Simulation summary

Q: What does RPBE ΔSCF on r²SCAN+rVV10 geometries give for an N atom (in FN; bonded to F, and to 3 Cu of the surface) of reacted NF3 (split into FN (on Cu) and 2 × F (on Cu)) on Cu(111) (clean surface) (adsorbate coverage of 1.14 per nm²) (remark: its lab check passed, but had no case like this; other products may be lower)?
A: The N 1s binding energy (referenced to the Fermi level, calibrated to one measured line) is 397.99 eV.

Task: estimate the PBEsol ΔSCF on r²SCAN+rVV10 geometries result for a surface N atom (bonded to H and Si, and to Hf of the adsorbate; accepting an H bond from N; 0.1 Å above the adsorbate-free surface's top heavy atom) beside the adsorbed product of the step N-Hf(NMe2)3* + N2H4 → N-Hf(NMe2)2(NHNH2)* + HNMe2 (earlier: Hf(NMe2)4 binds at N-H and loses NMe2 as HNMe2) on (0001)-oriented β-Si₃N₄ with surface concentrations of 6.0 × 10¹⁴ NH₂/cm² and 6.0 × 10¹⁴ NH/cm² (adsorbate coverage of 0.67 per nm²) (remark: its lab check passed, but had no case like this; the product may have lower forms).
Answer: N 1s BE (vs. E_vac of the adsorbate-free surface, one-point calibration to experiment) 400.44 eV and ΔBE(N 1s) vs. the substrate peak -0.11 eV

Task: estimate the PBEsol ΔSCF on r²SCAN+rVV10 geometries result for an N atom (in C12H33HfN4; bonded to H, 2 C and Hf; donating an H bond to O) of reacted Hf(NEtMe)4 (turned into C12H33HfN4 (with H from the slab, on O)) on OH-terminated amorphous Al₂O₃ (7.2 OH nm⁻²) (adsorbate coverage of 0.45 per nm²) (remark: its lab check passed, but had no case like this; one small patch, and a learned potential made the glass; the surface is metastable, as it has a lower form; other products may be lower).
Answer: N 1s BE (vs. E_vac of the adsorbate-free surface, one-point calibration to experiment) 404.73 eV

Q: What does PBEsol ΔSCF on r²SCAN+rVV10 geometries give for an N atom (bonded to 2 H and N, and to Hf of the surface) of intact adsorbed N2H4 on OH-terminated amorphous HfO₂ (6.7 OH nm⁻²) (adsorbate coverage of 0.84 per nm²) (remark: its lab check passed, but had no case like this; one small patch, and a learned potential made the glass)?
A: The N 1s BE (vs. E_vac of the adsorbate-free surface, one-point calibration to experiment) is 405.87 eV.

Q: What does HSE06 ΔSCF on r²SCAN+rVV10 geometries give for an N atom (in NH2; bonded to 2 H, and to O of the surface; accepting an H bond from O) of reacted NH (turned into NH2 (with H from the slab, on O)) on amorphous SiO2 with 4.1 OH per nm² (coverage 0.69 per nm²) (remark: its lab check passed, but had no case like this; one small patch, and a learned potential made the glass; the surface is metastable, as it has a lower form; other products may be lower)?
A: The N 1s BE (vs. E_vac of the adsorbate-free surface, one-point calibration to experiment) is 407.14 eV.

Task: estimate the HSE06 ΔSCF on r²SCAN+rVV10 geometries result for an N atom (bonded to 2 C and Ti; accepting an H bond from O; one of 3 alike) of intact adsorbed Ti(NMe2)4 on OH-terminated amorphous InGaZnO₄ (6.9 OH nm⁻²) (adsorbate coverage of 0.86 per nm²) (remark: its lab check passed, but had no case like this; one small patch, and a learned potential made the glass; the surface is metastable, as it has a lower form).
Answer: N 1s BE (vs. E_vac of the adsorbate-free surface, one-point calibration to experiment) 402.54 eV

Task: estimate the PBEsol ΔSCF on r²SCAN geometries result for an N atom (bonded to 6 Ti at 1.97 to 2.46 Å; 2.1 Å from the defect's centre; 4.0 Å into the electrode from the electrode's outer plane) at interstitial O (3.2 Å into the electrode from the electrode's outer plane) in a stack of amorphous HfO2 between TiN(001) electrodes (remark: atoms' shifts narrowly missed their lab check; one small model of the interface; the stack has a lower, rebuilt form).
Answer: N 1s binding energy relative to the Fermi level, calibrated to one measured line 396.66 eV, N 1s core-level shift relative to the mean binding energy inside the defect-free electrode -0.70 eV, initial-state component of the N 1s binding-energy shift, referenced to the average peak position inside the electrode in the defect-free structure -0.44 eV and N 1s BE shift due to core-hole screening, relative to the mean line inside the electrode with the defect absent -0.26 eV

Task: estimate the PBEsol ΔSCF on r²SCAN+rVV10 geometries result for an N atom (bonded to 3 Si of the surface) of adsorbed atomic N on bare CoSi2(111), ending in a Si-Co-Si trilayer (coverage 0.91 per nm²) (remark: its lab check passed, but had no case like this; a bond of the surface opens).
Answer: N 1s binding energy (referenced to the Fermi level, calibrated to one measured line) 396.82 eV